Calculated properties

ωB97M-V//ωB97X-D3(BJ) predicts that gaseous Ti(tBu)(OMe)3 (name: (tert-butyl)trimethoxotitanium) has a C 2p share of the orbital emptied by vertical ionization of 52 %, a Ti 3d share of the orbital emptied by vertical ionization of 22 %, a H 1s share of the orbital emptied by vertical ionization of 16 % and a root-mean-square radius of the orbital emptied by vertical ionization of 1.7 Å.